Computed values

transition-state theory on HSE06-D3(BJ)//r²SCAN+rVV10 run on amorphous HfO2 with 6.7×10¹⁴ OH/cm², reaction MoCl5 → MoCl4* + Cl* at a full inhibitor layer of acetylacetone (enol) (bound by Hacac + OH* → C5H7O2* + H2O; 3.3 per nm²), less one molecule per cell,, lateral cell area 1.19 nm², under 10 Pa of gas (remark: not checked against measurements; from a constrained structure, not a true saddle; its electronic state is in doubt; one patch of a glass that a learned potential made; other bonds change too; the inhibitors move aside, over an unknown barrier; the product can fall back, so it assumes a further step that takes 1 s; the top may be a constrained point on the way into the layer; with estimated vibrations) finished: log10 of the net rate per site in s⁻¹ at 250 °C, for this reaction in the absence of competing ones = 4.0, log10 of the net rate per site in s⁻¹ at 400 °C, for this reaction in the absence of competing ones = 1.7
transition-state theory on r²SCAN+rVV10 run on bare TiN(100) slab, reaction C5HF6O2* + H2 → Hhfac + H* at a full inhibitor layer of hexafluoroacetylacetone (enol) (bound by Hhfac → C5HO2F6* + ½ H2; 2.8 per nm²), lateral cell area 1.78 nm², under 10 Pa of gas (remark: this method missed its lab check on layers' densities and losses; a higher saddle may lie on the way; an unconfirmed saddle; an upper limit; its electronic state is in doubt; other bonds change too; the loss may only thin the layer) finished: log10 of the net rate per site in s⁻¹ at 150 °C, for this reaction in the absence of competing ones = -24.2, log10 of the net rate per site in s⁻¹ at 250 °C, for this reaction in the absence of competing ones = -17.7, log10 of the net rate per site in s⁻¹ at 350 °C, for this reaction in the absence of competing ones = -13.4, log10 of the net rate per site in s⁻¹ at 450 °C, for this reaction in the absence of competing ones = -10.3
transition-state theory on optB88-vdW//r²SCAN+rVV10 run on clean (100) surface of copper, reaction Ru(EtCp)2 → C14H17Ru* + H* (by C-H scission; Ru(EtCp)2 = bis(ethylcyclopentadienyl)ruthenium) at a full inhibitor layer of butanethiol (bound by BuSH → C4H9S* + ½ H2; 5.9 per nm²), lateral cell area 1.01 nm², under 10 Pa of gas (remark: not checked against measurements; a surface atom is drawn up, over an unknown barrier; crowded by its periodic images; from a constrained structure, not a true saddle; its electronic state is in doubt; the final products' energy is unknown; with estimated vibrations) finished: log10 of the net rate per site in s⁻¹ at 150 °C, for this reaction in the absence of competing ones = -39.4, log10 of the net rate per site in s⁻¹ at 250 °C, for this reaction in the absence of competing ones = -32.0, log10 of the net rate per site in s⁻¹ at 350 °C, for this reaction in the absence of competing ones = -26.9
transition-state theory on HSE06-D3(BJ)//r²SCAN+rVV10 run on methylated amorphous SiO2 (a model of SiOCH), with 2.8 Si-CH3 and 1.4 OH per nm², reaction O-H* + Ru(acac)3 → O-Ru(acac)2* + Hacac (Ru(acac)3 = tris(acetylacetonato)ruthenium) at a full inhibitor layer of (dimethylamino)trimethylsilane (bound by SiMe3(NMe2) + H* → SiC3H9* + C2H7N; 0.7 per nm²), 1.45 nm² cell, gas at 10 Pa (remark: not checked against measurements; an unconfirmed saddle; crowded by its periodic images; one patch of a glass that a learned potential made; the separated products may be too high; the slab may have a lower form; with estimated vibrations) finished: log10 of the net rate per site in s⁻¹ at 150 °C, for this reaction in the absence of competing ones = -12.4, log10 of the net rate per site in s⁻¹ at 250 °C, for this reaction in the absence of competing ones = -10.9
transition-state theory on rev-vdW-DF2//r²SCAN+rVV10 run on amorphous WO3 with 4.1 OH per nm² (a model of tungsten's native oxide), reaction O-H* + MoO2Cl2 → O-MoO2Cl* + HCl at a full inhibitor layer of 3-hexyne (bound by hexyne + H* → C6H11*; 2.7 per nm²), less one molecule per cell,, 1.46 nm² cell, gas at 10 Pa (remark: not checked against measurements; one patch of a glass that a learned potential made; the top may be a constrained point on the way into the layer; with estimated vibrations) finished: log10 of the net rate per site in s⁻¹ at 250 °C, for this reaction in the absence of competing ones = -1.4, log10 of the net rate per site in s⁻¹ at 400 °C, for this reaction in the absence of competing ones = -1.2, log10 of the net rate per site in s⁻¹ at 550 °C, for this reaction in the absence of competing ones = -1.1
transition-state theory on optB88-vdW//r²SCAN+rVV10 run on clean (110) surface of tungsten, reaction Si(OH)(OtBu)3 → Si(OtBu)3* + OH* (Si(OH)(OtBu)3 = tris(tert-butoxy)(hydroxy)silane) at a full inhibitor layer of (dimethylamino)trimethylsilane (bound by SiMe3(NMe2) → SiC5H14N* + ½ H2; 2.0 per nm²), less one molecule per cell,, lateral cell area 1.48 nm², under 10 Pa of gas (remark: not checked against measurements; the product can fall back, so it assumes a further step that takes 1 s; with estimated vibrations) finished: log10 of the net rate per site in s⁻¹ at 150 °C, for this reaction in the absence of competing ones = -6.5, log10 of the net rate per site in s⁻¹ at 250 °C, for this reaction in the absence of competing ones = -5.9, log10 of the net rate per site in s⁻¹ at 350 °C, for this reaction in the absence of competing ones = -7.5
transition-state theory on optB88-vdW//r²SCAN+rVV10 run on bare Ru(0001), reaction Hf(NMe2)4 → Hf(NMe2)3* + NMe2* (Hf(NMe2)4 = tetrakis(dimethylamido)hafnium) at a full inhibitor layer of 1-octanethiol (bound by OctSH → C8H17S* + ½ H2; 5.7 per nm²), 1.57 nm² cell, gas at 10 Pa (remark: not checked against measurements; from a constrained structure, not a true saddle; the final products' energy is unknown; with estimated vibrations) finished: log10 of the net rate per site in s⁻¹ at 150 °C, for this reaction in the absence of competing ones = -123.3, log10 of the net rate per site in s⁻¹ at 250 °C, for this reaction in the absence of competing ones = -101.1, log10 of the net rate per site in s⁻¹ at 350 °C, for this reaction in the absence of competing ones = -85.9
transition-state theory on optB88-vdW//r²SCAN+rVV10 run on amorphous Ta2O5 with 4.7×10¹⁴ OH/cm², reaction O-H* + Ru(EtCp)(dmpd) → O-Ru(dmpd)* + EtCpH (Ru(EtCp)(dmpd) = (2,4-dimethylpentadienyl)(ethylcyclopentadienyl)ruthenium), lateral cell area 1.27 nm², under 10 Pa of gas (remark: r2SCAN+rVV10 missed its lab check on sticking probabilities; one patch of a glass that a learned potential made; the product can fall back, so it assumes a further step that takes 1 s; the saddle may be that of another motion; the slab has a lower form) finished: log10 of the net rate per site in s⁻¹ at 150 °C, for this reaction in the absence of competing ones = -7.3, log10 of the net rate per site in s⁻¹ at 250 °C, for this reaction in the absence of competing ones = -6.4, log10 of the net rate per site in s⁻¹ at 350 °C, for this reaction in the absence of competing ones = -5.3, log10 of the net rate per site in s⁻¹ at 450 °C, for this reaction in the absence of competing ones = -4.1